Task: estimate the rev-vdW-DF2 result for N2O adsorbed on Rh(111) precovered with 1.9 acac per nm² (1.57 nm² cell, acac: acetylacetonate).
Answer: net Bader charge of the adsorbate -0.66 e, adsorption-induced work function change 0.20 eV and wavenumber of the stiffest harmonic adsorbate mode 1532 cm⁻¹